TaWCN (Pmm2, No. 25) was studied in DFT-PBEsol, where its near-Fermi-level density of states (DOS, window half-width ≈ 0.4 eV) equals 0.100 states/eV per atom.